DFT results

amorphous Ga-Zn oxide (Ga:Zn = 1:1), Ga atom (neighbours O at 1.83, 1.93, 1.98, 2.13 and 2.16 Å; nearest metal Ga at 2.99 Å; 3.9 Å from the defect) at an O vacancy (charge +1; the missing O was bonded to 2 Ga and 2 Zn; nearest metals Ga at 1.8 Å, Ga at 1.8 Å, Zn at 2.3 Å, Zn at 2.4 Å and Zn at 3.5 Å) | HSE06 on r2SCAN geometries (remark: not checked against measurements; a learned potential made the glass; this method's Ga and In couplings were 30 to 70% too small in two measured radicals; the isotropic part lacks core polarization; this form is never the stable one in HSE06) | Ga-69 isotropic HFCC 109 MHz | smallest-magnitude ⁶⁹Ga A-tensor principal value 107 MHz | principal ⁶⁹Ga HFCC (middle in magnitude) 107 MHz | ⁶⁹Ga hyperfine principal value (largest in magnitude) 114 MHz
single N-for-O substitution in an amorphous InGaZnO4 model obtained by cooling at 270 K ps⁻¹, O site originally coordinated by two Zn at 1.87 and 1.98 Å and two In at 2.08 and 2.22 Å | DD-PBE0 (remark: a learned potential made the glass; not checked against measurements, and a related check on crystals missed; a single hole may be bound too weakly; one site in one model; includes a lasting rearrangement of the glass) | donor ionization energy (+/0) 0.88 eV | E(+/0) - E_VBM 2.42 eV
Fe-doped monoclinic ZrO2 (P21/c) with Fe on 18.8% of cation sites and charge-compensating vacancies on 4.69% of O sites, unstressed, disorder represented by a single Zr26Fe6O61 quasirandom cell | r2SCAN+rVV10 (remark: an electronic state is unsure) | effective coordination number (ECN) of Fe 5.0 | average bond length of Fe 1.997 angstrom | effective coordination number (ECN) of Zr 6.5 | average bond length of Zr 2.129 angstrom | effective coordination number (ECN) of O 3.3 | average bond length of O 2.105 angstrom
SiHCl3* → SiHCl2* + Cl* on the Si-terminated (10-11) surface of hexagonal MoSi2 | RPBE//rev-vdW-DF2 (remark: the saddle is mainly another motion than the bond's breaking; further bonds break past the saddle) | energy of the activated complex relative to the reactant in the gas phase 0.90 eV
clean antimony-terminated silicon (001) surface, 2×1, neutral P atom on Si's site, periodic surface cell, 2.36 nm² | r2SCAN+rVV10 (remark: this method missed its lab check) | second-layer (first subsurface layer) segregation energy, referenced to the ninth layer, negative if favourable 0.07 eV | segregation energy from layer 9 to layer 3 (between dimer rows), negative if favorable 0.20 eV | segregation energy from layer 9 to layer 4 (between dimer rows), negative if favorable 0.14 eV | segregation energy from layer 9 to layer 4 (beneath a dimer row), negative if favorable -0.09 eV | sixth-layer segregation energy, referenced to the ninth layer, negative if favourable 0.00 eV
GaN, silicon substitutional on nitrogen | r²SCAN (remark: the spin is unsure) | no. of unpaired electrons for defect charge +5 0.0 | no. of unpaired electrons for defect charge +2 3 | no. of unpaired electrons for defect charge +1 2 | no. of unpaired electrons for defect charge 0 1 | no. of unpaired electrons for defect charge -1 0.0 | μ_Si in the PAW sphere at defect charge state q = +2 0.59 Bohr magnetons
gas-phase ion-pair formation e⁻ + AcOEt → CH3CHOC(O)CH3⁺ + H⁻ + e⁻, parent molecule: ethyl acetate | ωB97M-V//ωB97X-D3(BJ) (remark: not checked against measurements) | thermodynamic threshold energy at 0 K 9.91 eV
W2N (I41/amd), randomly placed C atoms on N sites, 3.1 per 100 lattice sites, or 9% of the N sites | GGA-PBEsol | mass density 17.8 g/cm³ | volume change relative to the perfect crystal with the same number of lattice sites (uncertainty at least 0.5 percentage points) 0.2 %
a free-standing (111) film of 5 cation layers cut from polar orthorhombic (Pca21) HfO2, polar axis c, with 4 × (O replaced by 2 F) on each face per 45 Å² cell | PBEsol on r2SCAN+rVV10 geometries (remark: not checked against measurements; includes the effect of the field from its faces' net charge) | slab excess energy over the bulk crystal and isolated HF and H2O at 0 K, divided by the combined area of both faces -0.790 J/m^2 | E_rel w.r.t. bulk monoclinic P21/c, HF(g) and H2O(g) at 0 K -161.4 meV per cation | E(products) − E(reactants) per O replaced by 2 F when the clean slab reacts with HF and liberates H2O -1.550 eV
single-silanol-terminated (101) surface of α-cristobalite SiO2 with a hydroxyl density of 4.9 nm⁻², etch step (*O)SiF3 + NH3(g) → *OH + SiF3(NH2)(g) (NH3 breaking the last Si-O back bond; once the site has reacted with 2 HF), supercell cross-section 1.63 nm² | HSE06-D3(BJ)//r2SCAN+rVV10 with a ωB97M-V cluster correction (remark: r2SCAN+rVV10 missed its lab check on barriers; a higher saddle may lie on the way; a lower path may exist) | energy barrier from the adsorbed reactants to the transition state 1.61 eV | ΔE_TS vs. isolated reactants 0.74 eV | energy barrier for the back reaction from the adsorbed product complex 0.77 eV | maximum energy increase from any state to any later state along the reaction path, counting desorption 1.61 eV
bare Co(0001), band of the antisymmetric C-H stretch of CH3 bonded to C (2 modes per cell) at the reacting site after the step EtSH → SEt* + H* (EtSH dissociates at a bond to H), 0.8 nm² cell | rev-vdW-DF2 (remark: such values missed their lab check in r2SCAN+rVV10; the product may have lower forms) | intensity-weighted band center in the harmonic approximation 2996 cm⁻¹
ZnS (F-43m), Shockley partial with its Burgers vector at 30° to the dislocation line, Burgers vector 1/6⟨112⟩, line along ⟨110⟩, glide plane (111), core structure: glide set, unreconstructed, dipole array with cores 18 Å apart | dielectric-dependent r2SCAN hybrid on r2SCAN geometries (remark: the same calculation in HSE06 missed its lab check) | highest occupied level relative to the bulk VBM, over both cores (bulk band gap 3.95 eV) 1.06 eV | lowest unoccupied level relative to the bulk VBM (over both cores, bulk band gap 3.95 eV) 3.59 eV